First-principles data

Q: What does r2SCAN+rVV10 give for a short-circuited metal-insulator-metal stack (metal: Pt(111), insulator: wurtzite Al0.67Sc0.33N(0001)) (8 cation planes thick, ordered alloy with zigzag chains of the rarer cation, fcc Pt strained to fit the film, abrupt single-domain model, with Mo in place of the metal of the electrode's first plane at its top interface, polarized toward the top interface, planes counted from the interface that the polarization points away from) (remark: not checked against measurements; an electrode reconstructed)?
A: The N(EF) in cation plane 1 is 0.021 per eV per cation, the N(EF) in cation plane 2 is 0.0031 per eV per cation, the N(EF) in cation plane 3 is 0.00037 per eV per cation, the N(EF) in cation plane 4 is 9.4e-05 per eV per cation, the N(EF) in cation plane 5 is 0.00022 per eV per cation and the N(EF) in cation plane 6 is 0.00094 per eV per cation.

Q: What does r2SCAN ΔSCF on r2SCAN+rVV10 geometries give for an N atom (in C4H12NSi; bonded to 2 C and Si) of the adsorbed product of the step O-H* + SiH2(NEt2)2 → O-SiH2(NEt2)* + HNEt2 on wurtzite ZnO(10-10) hydroxylated to 3.0 terminal and 3.0 bridging OH plus 3.0 adsorbed H2O per nm² (adsorbed at a surface density of 0.75 × 10¹⁴ per cm²) (remark: its lab check passed, but had no case like this; the product may have lower forms)?
A: The N 1s core ionization energy (relative to the vacuum level of the surface with no adsorbate, calibrated using one experimental peak) is 402.72 eV.

Task: estimate the r2SCAN on r2SCAN+rVV10 geometries result for 2H-MoS2 (P63/mmc) with Re on 2% of the Mo sites (3.7×10²⁰ cm⁻³) (bulk layered crystal, periodic array of neutral dopants, at the undoped r2SCAN+rVV10 lattice, no spin-orbit coupling) (remark: not checked against measurements).
Answer: valence-band shift ΔEv relative to the undoped crystal, aligned at the host cores -0.018 eV, remaining spectral weight at the top of the valence band 99 %, Re contribution to the valence band maximum 1.0 %, energy shift of the bottom of the conduction band on doping, with the cores of the host atoms lined up -0.032 eV, unfolded spectral weight of the conduction band minimum 95 % and Re share of the CB edge 7.7 %

Q: What does HSE06 give for a Ga-for-Al substitution complexed with an Al vacancy defect in alpha-aluminum oxide (charge -2, spin 1/2, about C1 symmetry, nucleus: O with 3 Al at 1.86 to 2.00 Å, with the most spin)?
A: The isotropic hyperfine interaction with the oxygen-17 nucleus is -52.6 MHz, the ¹⁷O anisotropic hfi parameter (A∥ − a)/2 is -123 MHz, the oxygen-17 quadrupole coupling constant (QCC) is -13.0 MHz, the electric field gradient asymmetry parameter is 0.23, the site spin magnetisation (Voronoi-cell integration) is 0.793 electrons and the l = 0 projected spin population in the atom's PAW sphere is 0.012 electrons.

Task: estimate the ωB97M-V/C-PCM//B3LYP-D4 result for the aqueous oxidation of the Cd-Te bond of Cd(OH)(H2O)2-TeH (a cluster model of CdTe) by H2O2 (3 further explicit waters, etchant at 1 mol/L, multistep oxidation) (remark: this method missed its lab check; a structure keeps a stray imaginary mode; includes the metal's uptake of water; the metal may hold too few waters).
Answer: Gibbs energy of the fourth transition state relative to the separated reactants (Te-O forms and 2 H transfers, 25 °C) -139.2 kJ/mol, Gibbs energy of the fourth intermediate relative to the separated reactants (with the bond whole and a new group other than water on the metal after the oxidant has split, 25 °C) -171.2 kJ/mol, ΔG‡ of TS5 measured from the separated reactants (H-transfer step, 25 °C) -168.3 kJ mol⁻¹, Gibbs energy of the fifth intermediate relative to the separated reactants (with the bond whole and a new group other than water on the metal after the oxidant has split, 25 °C) -184.8 kJ/mol, Gibbs energy of the sixth transition state relative to the separated reactants (2 H transfers, 25 °C) -167.6 kJ/mol and Gibbs energy of the sixth intermediate relative to the separated reactants (with the bond whole and a new group other than water on the metal after the oxidant has split, 25 °C) -184.1 kJ/mol

Task: estimate the rev-vdW-DF2 result for SiCl4 adsorbed on Si-terminated MnP-type RhSi(011) (axes b < a < c) precovered with 3.8 CH2CHCH2 per nm² (surface cell area 1.58 nm²) (remark: this method missed its lab check on clean surfaces; the layer rearranges into a lower form than its reference).
Answer: energy of adsorption (negative = exothermic) -0.35 eV and change in adsorption energy relative to the clean surface (positive = weaker binding) 0.08 eV

Task: estimate the HSE06 ΔSCF on r2SCAN geometries result for the O atom (of those within 4 Å) whose 1s level changes most at an O vacancy (charge +2) in non-crystalline In-Zn oxide of metal composition In:Zn = 5:1 (remark: not checked against measurements; a learned potential made the glass; without the cell's charged background, about 0.2 eV higher per unit of positive charge; some sites aren't minima in HSE06; some sites include a lasting rearrangement of the glass).
Answer: O 1s ⟨ΔEb⟩ over 34 sites (zero at the mean O binding energy of the film without defects) 0.35 eV, ΔBE(O 1s) relative to the O mean in the defect-free film (min of 34 sites) -0.79 eV, shift in O 1s core-electron binding energy (ΔCEBE) from the O average of the film without defects, maximum of 34 sites 1.14 eV, average O 1s binding energy of the 4 sites bonded to 2 In and 1 Zn minus the average for O in the defect-free film 0.03 eV, average O 1s chemical shift for oxygen bonded to 3 In (7 sites, relative to the mean oxygen binding energy in the defect-free film) 0.17 eV and average O 1s binding energy of the 8 sites bonded to 3 In and 1 Zn minus the average for O in the defect-free film 0.46 eV

Q: What does r2SCAN give for an O atom (bonded to 2 In and 2 Zn; 2.70 Å from the defect) at two interstitial H from a split H2 (charge 0; as one H on metal and a hydroxyl; the metals nearest to either H are Zn at 1.6 Å, Zn at 2.4 Å, In at 2.5 Å, Zn at 2.6 Å and In at 2.7 Å) in non-crystalline In-Zn oxide of metal composition In:Zn = 2:1 (remark: not checked against measurements; a learned potential made the glass; with the core hole its sign may differ)?
A: The initial-state O 1s core-level binding energy shift relative to the O average in the defect-free film is 0.39 eV and the initial-state ΔBE(O 1s) vs. the same atom without the defect is -0.34 eV.

Q: What does r2SCAN+rVV10 give for a c-HfO2 (111) slab in vacuum (Fm-3m, 5 cation layers) (1 HF(ads) per side per cell, cell area 44 Å²) (remark: not checked against measurements)?
A: The polymorph energy of the bulk from which the slab was cut, measured from the monoclinic (P21/c) bulk is 203.1 meV per cation.

Q: What does HSE06 on r2SCAN geometries give for an O atom (bonded to 3 Ga; 3.65 Å from the defect) at an O vacancy (charge 0; the missing O was bonded to 3 Ga; nearest metals Ga at 2.1 Å, Ga at 2.1 Å, Ga at 2.3 Å, Ga at 3.0 Å and Ga at 3.2 Å) in Ga2O3 (amorphous) (remark: such values missed their lab check; a learned potential made the glass)?
A: The ¹⁷O quadrupolar coupling constant C_Q is 4.78 MHz.

Task: estimate the DD-PBE0 on HSE06 geometries result for Au on Si's site next to Sn on Si's site in diamond cubic Si (Fd-3m) (charge 0, spin 1/2, about Cs symmetry, nucleus: Si with 4 Si at 2.36 Å, 3.82 Å from the atom with the most spin, mean of 2 alike).
Answer: site spin magnetisation (Voronoi-cell integration) 0.031 electrons

Q: What does transition-state theory on ωB97M(2)//PBE0-D3(BJ) give for the gas-phase reaction AlMe2Et → AlHMe2 + C2H4 (remark: not checked against measurements)?
A: The log10 of the high-pressure-limit rate constant in s⁻¹ at 300 °C is -0.5 and the log10 of the high-pressure-limit rate constant in s⁻¹ at 400 °C is 1.5.

Q: What does r2SCAN ΔSCF on r2SCAN+rVV10 geometries give for a surface O atom (bonded to 3 La, and to Si of the adsorbate; 0.1 Å below the adsorbate-free surface's top heavy atom) beside reacted SiMe3Cl (split into C3H9Si (on O) and Cl (on La)) on La2O3(0001) (hexagonal, hydroxylated, 10.0 OH/nm²) (adsorbed at a surface density of 0.83 × 10¹⁴ per cm²) (remark: its lab check passed, but had no case like this; one of several forms of this termination; the surface is metastable, as it has a lower form; the substrate's O line converged slowly; other products may be lower; a little less sure, as it converged slowly)?
A: The binding energy offset of the oxygen 1s photoemission peak from the substrate's own peak is 1.69 eV and the O 1s final-state shift vs. the substrate line is 0.89 eV.

Q: What does RPBE give for diffusion of the pair of substitutional Al and a vacancy on Si sites in bulk C11b MoSi2 (remark: not checked against measurements)?
A: The migration activation energy is 0.56 eV.

Task: estimate the r2SCAN result for an In atom (bonded to 5 O; to 6 O without the defect; 2.52 Å from the defect) at an O vacancy (charge +2; the missing O was bonded to 3 In and 1 Ga; nearest metals In at 2.2 Å, In at 2.3 Å, Ga at 2.4 Å, In at 2.5 Å and In at 3.3 Å) in amorphous InGaZnO_x (In/Ga/Zn molar ratio 2/1/1) (remark: not checked against measurements; a learned potential made the glass; without the cell's charged background, about 0.2 eV higher per unit of positive charge; with the core hole its sign may differ).
Answer: initial-state In 1s core-level binding energy shift relative to the In average in the defect-free film 0.45 eV and initial-state ΔBE(In 1s) vs. the same atom without the defect 0.19 eV

Q: What does r2SCAN+rVV10 give for a free-standing (010) film of 6 cation layers cut from brookite (Pbca) TiO2 (indexed on a 9.2 × 5.4 × 5.1 Å cell, with 2 HF taken up on each face per 47 Å² cell) (remark: not checked against measurements)?
A: The surface stress component parallel to the 5.12 Å lattice vector (positive = tensile) is -0.87 N/m, the tension-positive surface stress at right angles to the cell's 5.12 Å side is -0.78 N/m and the absolute value of the shear surface stress τxy with x parallel to the 5.12 Å lattice vector is 0.01 N/m.

Q: What does RPBE on rescaled PBEsol geometries give for the (10-11) surface of cobalt (Co) (P63/mmc) (no reconstruction, short-d12 terrace termination) (remark: not checked against measurements)?
A: The surface energy per unit area is 2.15 J m-2.
When Co (phase not stated) is measured, the mean surface energy is 1.95 J/m² (at melting point).

Q: What does RPBE//r2SCAN+rVV10 give for the ligand transfer F* + AlCl(CH3)2 → Cl* + AlF(CH3)2, which hands Cl to the added Zr atom (originally bonded to 6 F; already with 1 Cl in place of as many F) on β-ZrF4(100) carrying one extra ZrF4 formula unit (1.54 nm² surface cell) (remark: r2SCAN+rVV10 missed its lab check on barriers; a lower path may exist)?
A: The E(TS) − E(adsorbed state) is 0.66 eV, the ETS − E_separated reactants is 0.06 eV and the reverse barrier from the adsorbed products is 0.55 eV.

Q: What does LAK on r2SCAN geometries give for an O atom (bonded to 2 Ga and 2 Zn; 2.97 Å from the defect) at interstitial H (charge -1; as a hydroxyl; nearest metals Zn at 2.4 Å, Zn at 2.5 Å, Ga at 2.6 Å, Ga at 2.7 Å and Zn at 2.7 Å) in amorphous Ga-Zn oxide (Ga:Zn = 1:1) (remark: such values missed their lab check; a learned potential made the glass; metals trap two of the electrons; includes a lasting rearrangement of the glass)?
A: The ¹⁷O quadrupolar coupling constant C_Q is 2.57 MHz.

Task: estimate the r2SCAN result for a Te-for-As substitution complexed with a Ga vacancy defect in CuAu-I ordered In0.5Ga0.5As (P-4m2) (alternating In and Ga (001) planes (real alloy largely random), charge state -2).
Answer: mean QTAIM charge q(Ga) of 2 atoms 4.3 Å from the centre of the defect 0.64 e, mean QTAIM charge q(In) of 2 atoms 4.3 Å from the centre of the defect 0.67 e, mean QTAIM charge q(In) of 2 atoms 5.0 Å from the centre of the defect 0.68 e and atoms-in-molecules (AIM) charge of one gallium atom 5.1 Å from the defect's center 0.64 e

Q: What does HISS give for an O vacancy in amorphous InGaZnO4 (cooled at 3 K/ps) (mean over sites) (remark: a learned potential made the glass; not checked against measurements; leaves out sites that trap nothing, so probably too deep for the whole film; some of its traps are shallow in r2SCAN, and may ionise in a larger cell)?
A: The (0/2+) transition level below the conduction band is 0.11 eV and the thermodynamic transition level ε(+2/0) measured downwards from the CBM, after any downhill hop in each charge state is 0.03 eV.

Q: What does optB88-vdW//rev-vdW-DF2 give for the reaction Al(C2H5)(Cp)* → Al(C2H5)* + (Cp)* on Al-terminated D023-ZrAl3(110) (remark: the same calculation in rev-vdW-DF2 missed its lab check; no saddle, as the path falls straight to the products; the top lies below the separated reactants or products)?
A: The maximum energy along the proposed reaction path, relative to the adsorbed reactant is -0.07 eV.

Q: What does r2SCAN with HSE06 band edges give for a La-for-Mg substitution in ordered Mg0.5Zn0.5O (Pmc21) (atomically ordered alloy, each species in equilibrium with its pure elemental phase) (remark: not converged with the cell's size; not checked against measurements)?
A: The formation energy for EF in the middle of the band gap is -1.57 eV and the energetically most favorable charge state, Fermi level halfway between VBM and CBM is 1 e.

Task: estimate the LAK on r2SCAN geometries result for a Zn atom (bonded to 5 O at 2.03 to 2.19 Å) in amorphous InGaZnO_x (In/Ga/Zn molar ratio 1/3/2) (undefected host, quenched structure no. 8) (remark: such values missed their lab check; a learned potential made the glass).
Answer: ⁶⁷Zn quadrupole coupling constant (C_Q) 28.8 MHz